{"formula": "LaNO₂Ti", "sg": "P2₁", "xc": "r²SCAN", "P_s [μC/cm2]": 17.2, "upper bound on the polarization switching barrier [meV/atom]": 39.3, "upper bound to the double-well depth of the polar distortion [meV/atom]": 39.3, "ideal polarisation reversal field (upper limit) [MV/cm]": 45.8, "E_nonpolar − E_polar [meV/atom]": 39.3}
{"formula": "GeKPrSe₄", "sg": "P2₁", "xc": "r2SCAN+rVV10", "remark": "4f levels left out", "P_s [μC/cm2]": 9.3, "upper bound on the polarization switching barrier [meV/atom]": 7.2, "upper bound to the double-well depth of the polar distortion [meV/atom]": 7.2, "ideal polarisation reversal field (upper limit) [MV/cm]": 6.6, "E_nonpolar − E_polar [meV/atom]": 7.2}
{"formula": "Bi7Nb3O18", "sg": "P1", "xc": "r²SCAN", "P_s [μC/cm2]": 13.2, "upper bound on the polarization switching barrier [meV/atom]": 3.0, "upper bound to the double-well depth of the polar distortion [meV/atom]": 2.6, "ideal polarisation reversal field (upper limit) [MV/cm]": 7.6, "E_nonpolar − E_polar [meV/atom]": 2.6}
{"formula": "yttrium bismuth magnesium oxide (YBiMg₂O₆)", "sg": "R3", "xc": "r²SCAN", "P_s [μC/cm2]": 78.5, "upper bound on the polarization switching barrier [meV/atom]": 122, "upper bound to the double-well depth of the polar distortion [meV/atom]": 24.3, "ideal polarisation reversal field (upper limit) [MV/cm]": 70.6, "E_nonpolar − E_polar [meV/atom]": 24.3}
{"formula": "hexagonal MnO₃Y", "sg": "P6₃cm", "xc": "r2SCAN+U", "P_s [μC/cm2]": 6.9, "upper bound on the polarization switching barrier [meV/atom]": 22.2, "expt.": "spontaneous polarisation 6 μC/cm² (hexagonal, approximate)"}
{"formula": "CsMnPO3F3", "sg": "P21", "xc": "r2SCAN+U", "P_s [μC/cm2]": 1.1, "upper bound on the polarization switching barrier [meV/atom]": 6.6}
{"formula": "CoK₂O₁₂P₄", "sg": "Cc", "xc": "r2SCAN+U", "P_s [μC/cm2]": 2.7, "upper bound on the polarization switching barrier [meV/atom]": 13.3}
{"formula": "ClO₄PbRe", "sg": "Pmn2₁", "xc": "r²SCAN", "P_s [μC/cm2]": 70.1, "upper bound on the polarization switching barrier [meV/atom]": 84.3, "upper bound to the double-well depth of the polar distortion [meV/atom]": 84.3, "ideal polarisation reversal field (upper limit) [MV/cm]": 17.9, "E_nonpolar − E_polar [meV/atom]": 84.3}
{"formula": "zirconium iodide (ZrI₂)", "sg": "Pmn2₁", "xc": "r2SCAN+rVV10", "P_s [μC/cm2]": 0.0, "upper bound on the polarization switching barrier [meV/atom]": 1.1, "upper bound to the double-well depth of the polar distortion [meV/atom]": 1.1, "E_nonpolar − E_polar [meV/atom]": 1.1}
{"formula": "calcium cadmium arsenide (Ca₂CdAs₂)", "sg": "Cmc2₁", "xc": "r2SCAN+rVV10", "P_s [μC/cm2]": 14.8, "upper bound on the polarization switching barrier [meV/atom]": 69.9, "upper bound to the double-well depth of the polar distortion [meV/atom]": 69.9, "ideal polarisation reversal field (upper limit) [MV/cm]": 53.1, "E_nonpolar − E_polar [meV/atom]": 69.9}
{"formula": "calcium manganese arsenide (Ca₂MnAs₂)", "sg": "Cmc2₁", "xc": "r²SCAN", "P_s [μC/cm2]": 12.3, "upper bound on the polarization switching barrier [meV/atom]": 89.7, "upper bound to the double-well depth of the polar distortion [meV/atom]": 89.7, "ideal polarisation reversal field (upper limit) [MV/cm]": 112, "E_nonpolar − E_polar [meV/atom]": 89.7}
{"formula": "Ag₃F₇Si", "sg": "Cm", "xc": "r²SCAN", "P_s [μC/cm2]": 19.6, "upper bound on the polarization switching barrier [meV/atom]": 19.2, "upper bound to the double-well depth of the polar distortion [meV/atom]": 18.2, "ideal polarisation reversal field (upper limit) [MV/cm]": 46.2, "E_nonpolar − E_polar [meV/atom]": 18.2}
{"formula": "Cd₄S₃Se", "sg": "Pmn2₁", "xc": "r2SCAN+rVV10", "P_s [μC/cm2]": 51.9, "upper bound on the polarization switching barrier [meV/atom]": 75.6, "upper bound to the double-well depth of the polar distortion [meV/atom]": 75.6, "ideal polarisation reversal field (upper limit) [MV/cm]": 21.6, "E_nonpolar − E_polar [meV/atom]": 75.6}
{"formula": "Ba4HfTi3O12", "sg": "I4mm", "xc": "r²SCAN", "P_s [μC/cm2]": 23.2, "upper bound on the polarization switching barrier [meV/atom]": 5.2, "upper bound to the double-well depth of the polar distortion [meV/atom]": 5.2, "ideal polarisation reversal field (upper limit) [MV/cm]": 4.2, "E_nonpolar − E_polar [meV/atom]": 5.2}
{"formula": "MoS₄Se₄W₃", "sg": "P-6m2", "xc": "r2SCAN+rVV10", "P_s [μC/cm2]": 0.0}
{"formula": "yttrium bismuth oxide (Y₂Bi₂O₇)", "sg": "P2₁", "xc": "r²SCAN", "P_s [μC/cm2]": 21.4, "upper bound on the polarization switching barrier [meV/atom]": 74.5, "upper bound to the double-well depth of the polar distortion [meV/atom]": 74.5, "ideal polarisation reversal field (upper limit) [MV/cm]": 114, "E_nonpolar − E_polar [meV/atom]": 74.5}